Calculated properties

Compound  Symmetry  Functional  Remark  Formation enthalpy [eV atom⁻¹]
Cu2InAlO4  P-31m  revPBE+D3  doubtful: it includes the strain energy of another functional's geometry  -1.50